LMBJ predicts that AgZnPS4 (space group I-4) (remark: doubtful) has a hole mass (harmonic mean over directions) of 1.068 m_e.

r2SCAN+rVV10 predicts that Ca4MnHgO6 (space group C2/m) (remark: doubtful) has a hole mass (harmonic mean over directions) of 2.686 m_e.

r2SCAN meta-GGA gives CdPb4S2Se3 (space group Cm) a hole mass (harmonic mean over directions) of 0.235 m_e.

r2SCAN+rVV10 gives a sheet of CoI3 (space group R-3) (1 layer) a hole mass (harmonic mean over directions) of 0.723 m_e.

r2SCAN+D3(BJ)-ATM gives ordered Mg0.5Cd0.5Se (space group P-4m2) a hole mass (harmonic mean over directions) of 0.420 m_e and an energy of mixing from CdSe and MgSe in the F-43m structure of 1.809 meV/atom.

DFT (PBEsol) predicts that Ag2MgGeO4 (space group I-4) (remark: doubtful: the gap is so narrow that the bands may be inverted) has a hole mass (harmonic mean over directions) of 2.543 m_e.

r2SCAN meta-GGA gives Ca6SeTe2S3 (space group C2) a hole mass (harmonic mean over directions) of 0.435 m_e, a shear modulus (Hill average) of 34.09 GPa, a Young's modulus (Hill average) of 83.41 GPa, an energy of mixing from Ca6SeTe5 and Ca6SeS5 in the C2/m structure of 48.60 meV/atom, a Poisson's ratio (Hill average) of 0.223 and a longitudinal speed of sound in a polycrystal of 5.258 km/s.

HSEsol predicts that ordered Rb0.5K0.5CaSb (space group P4mm) has a hole mass (harmonic mean over directions) of 2.058 m_e.

r2SCAN meta-GGA gives Cd2AgLi3Ge2Se6Te2 (space group P1) (remark: doubtful) a hole mass (harmonic mean over directions) of 0.485 m_e.

DFT (PBEsol) gives double perovskite NbAlCa2O6 (remark: doubtful) a hole mass (harmonic mean over directions) of 3.968 m_e.

r2SCAN+D3(BJ) gives Li2TeCl6 (space group P-31m) a hole mass (harmonic mean over directions) of 1.606 m_e.

DFT (PBEsol) gives AgZn2AlS4 (space group I-42m) a hole mass (harmonic mean over directions) of 0.529 m_e, a shear modulus (Hill average) of 27.88 GPa, a Young's modulus (Hill average) of 74.65 GPa, an elastic constant C11 of 100.3 GPa, an elastic constant C12 of 65.13 GPa and an elastic constant C13 of 66.05 GPa.

EV93 predicts that a nanosheet of ZrTeS4 (space group P2/m) (layer count 3) (remark: doubtful) has a hole mass (harmonic mean over directions) of 0.194 m_e.

r2SCAN+D3(BJ) gives a nanosheet of ordered As2S1.5Te1.5 (space group Cm) (layer count 2) (remark: doubtful: the gap is so narrow that the bands may be inverted) a hole mass (harmonic mean over directions) of 0.392 m_e.

rVV10 gives a sheet of SnZnS2 (space group P63mc) (1 layer) a hole mass (harmonic mean over directions) of 0.285 m_e.

HSE06 hybrid DFT gives calcium bismuth oxide (CaBi2O6) (space group P-31m) a hole mass (harmonic mean over directions) of 3.860 m_e.

rVV10+U gives CoAsO4 (space group C2/m) (remark: doubtful) a hole mass (harmonic mean over directions) of 2.939 m_e.

r2SCAN+SOC gives Ba4SbBr5 (space group C2/m) a hole mass (harmonic mean over directions) of 1.493 m_e.

rVV10 predicts that a nanosheet of Bi2PoSe2 (space group R3m) (1 layer thick) has a hole mass (harmonic mean over directions) of 0.160 m_e.

r2SCAN meta-GGA predicts that scandium indium gallium oxide (ScIn3Ga4O12) (space group C2/m) (remark: doubtful) has a hole mass (harmonic mean over directions) of 3.178 m_e.

r2SCAN+D3(BJ)-ATM predicts that Ga4ZnAs4S (space group R3m) has a hole mass (harmonic mean over directions) of 0.171 m_e.

GAM gives rubidium scandium telluride (RbScTe2) (space group P63/mmc) a hole mass (harmonic mean over directions) of 0.358 m_e.

r2SCAN+rVV10 predicts that sodium palladium hydride (Na2PdH6) (space group Fm-3m) has a hole mass (harmonic mean over directions) of 0.960 m_e.

optB88-vdW gives SrMg2Sb2O8 (space group P-3) (remark: doubtful) a hole mass (harmonic mean over directions) of 6.668 m_e.

DFT-LDA predicts that Cu3CaSi2Ge2O12 (space group C2/m) (remark: doubtful) has a hole mass (harmonic mean over directions) of 6.074 m_e.

r2SCAN meta-GGA gives silver copper indium telluride (AgCuIn2Te4) (space group I-42m) (remark: doubtful: the gap is so narrow that the bands may be inverted) a hole mass (harmonic mean over directions) of 0.091 m_e.

r2SCAN meta-GGA predicts that Lu4Te3SO3 (space group C2) has a hole mass (harmonic mean over directions) of 0.088 m_e.

DFT (PBEsol) gives ThCs2I2Br4 (space group I4/mmm) (remark: doubtful) a hole mass (harmonic mean over directions) of 1.151 m_e.

r2SCAN meta-GGA predicts that Sr3SSe2 (space group P-3m1) has a hole mass (harmonic mean over directions) of 0.535 m_e.

MGGAC predicts that ordered CuAl0.5Ga0.5SeTe (space group C2) has a hole mass (harmonic mean over directions) of 0.448 m_e.